Task: estimate the r2SCAN+U result for LaMnO4 [I41/amd].
Answer: rms displacement along one axis at 298 K (La) 0.085 Å, rms displacement along one axis at 298 K (Mn) 0.082 Å and rms displacement along one axis at 298 K (O) 0.111 Å

Q: What does DFT-r2SCAN give for Be2Ge2AsP3 [C2]?
A: The largest shear thickness coupling k2 is 0.3 %, the largest clamped film e31f is 0.18 C/m² and the largest harvesting figure is 0.3 GPa.

Q: What does r2SCAN+rVV10 and r2SCAN give for orthorhombic Ba2YInSe5 [Cmc2_1]?
A: The elastic constant (C44) is 20.2 GPa, the elastic constant (C55) is 33.8 GPa and the elastic constant (C66) is 25.7 GPa.

Q: What does DFT-r2SCAN give for cubic NbO (niobium monoxide) [Pm-3m]?
A: The resistivity rise at 300 K is 0.39 % per K, the resistivity at 77 K is 2.1 μΩ cm, the resistivity of 8nm wire along best of three axes at 300 K is 35 μΩ cm, the current weighted mean free path at 300 K is 8.1 nm, the Drude lifetime at 300 K is 9.1 fs and the electronic thermal conductivity by Wiedemann Franz at 300 K is 40 W/(m K).

Q: What does r2SCAN + spin-orbit coupling give for orthorhombic AgSbS [Pnma] (remark: The undoped crystal's own electrons and holes change the coefficient by 10 μV/K or more up to 10¹⁸ per cm³ at 300 K, up to 10¹⁹ at 600 K and up to 10²⁰ at 900 K, and the second set's often at heavier doping and lower temperature too. Those values, of which some even have their sign reversed, hang on the gap, and on giving electrons and holes the same relaxation time. r2SCAN usually makes a gap too narrow. HSE06 gives these bands a gap of 0.70 eV)?
A: The undoped Seebeck coefficient with scattering by density of states (300 K) is 350 μV/K, the undoped Seebeck coefficient with scattering by density of states (600 K) is 113 μV/K and the undoped Seebeck coefficient with scattering by density of states (900 K) is 14 μV/K.

Task: estimate the DFT-r2SCAN result for 3R-calcium digermanide [R-3m].
Answer: vibrational free energy (50 K) 30 meV/atom, vibrational free energy (100 K) 27 meV/atom, vibrational free energy (200 K) 8 meV/atom, vibrational free energy (298 K) -21 meV/atom, vibrational free energy (600 K) -155 meV/atom and vibrational free energy (1000 K) -391 meV/atom

Task: estimate the DFT-r2SCAN result for trigonal SrTaAsO6 [P312].
Answer: vibrational free energy (50 K) 71 meV/atom, vibrational free energy (100 K) 69 meV/atom, vibrational free energy (200 K) 59 meV/atom, vibrational free energy (298 K) 42 meV/atom, vibrational free energy (600 K) -43 meV/atom and vibrational free energy (1000 K) -212 meV/atom

Q: What does DFT-r2SCAN give for orthorhombic CaNiSi2 [Cmcm]?
A: The electron phonon coupling lambda is 0.42, the three lowest branches share of lambda is 39 %, the superconducting temperature is 0.48 K, the superconducting temperature anisotropic is 0.65 K, the superconducting temperature by McMillan's formula is 0.57 K and the superconducting temperature by Allen and Dynes formula is 0.58 K.